Simulation summary

When restructured clean m-HfO$_2$(001) after adsorption of 8.5 HF molecules per nm² (1.05 nm² cell) is calculated with r2SCAN+rVV10 (remark: a rebuilt layer, which a real surface needn't reach), the number of broken back bonds in the cell is 2.
We ran PBEsol (partly with r2SCAN force constants) + T-matrix and Boltzmann transport on silicon substituting for aluminum ($\mathrm{Si_{Al}}$) in cubic AlAs (charge +1, no free-carrier scattering, 1e20 defects/cm³) (remark: the same calculation in r2SCAN missed its lab check on dopants that give free carriers; the defect's scattering is probably a little low) and found that its reduction of the lattice thermal conductivity at 300 K is 19 % and its added thermal resistivity at 300 K is 3.3 m K/kW.
When the gas-phase reaction V(NHMe)4 → V(NHMe)3 + NHMe is calculated with PBE0-D3(BJ), the V-N distance to the leaving ligand in the reactant is 1.850 Å, the total Wiberg-Mayer bond order to the leaving ligand is 0.98, the relaxed force constant of the bond that breaks is 329 N/m, the Bader charge on the leaving ligand in the reactant is -0.49 e and the electronic dissociation energy to unrelaxed fragments is 332 kJ/mol.
We ran RPBE//r2SCAN+rVV10 on the etch step (*Ge)SiI3 + HF(g) + H2O(g) → *GeH + H2O(g) + SiI3F(g) (HF breaking the last Si-Ge back bond, with H2O as the proton's relay) on Ge(111), with one H on each top Ge atom (1.25 nm² cell) (remark: not checked against measurements) and found that its co-adsorption energy of both molecules before reaction (negative if bound) is -0.27 eV, its reaction energy (from the separated reactants to the separated products) is -1.33 eV, its reaction energy (from the separated reactants to the adsorbed products, before desorption) is -0.98 eV and its desorption energy of both gaseous products is -0.34 eV.